DFT results

formula	symmetry	system	method	position of the strongest Raman peak between 700 and 1400 cm⁻¹ [1/cm]	absolute Raman efficiency of the dominant line in the 700–1400 cm⁻¹ window [10⁻⁹ per cm and steradian]	total Raman scattering efficiency in the 700–1400 cm⁻¹ range (excluding LO modes) [10⁻⁹ per cm and steradian]	fraction of the full spectrum's integrated Raman intensity due to the strongest line from 700 to 1400 cm⁻¹ [%]	highest zone-centre vibrational wavenumber excluding the longitudinal-optical (LO) shift [1/cm]
BiAsO4	P21/c	window: 700 1400	r²SCAN	838	258.4	482.4	18	845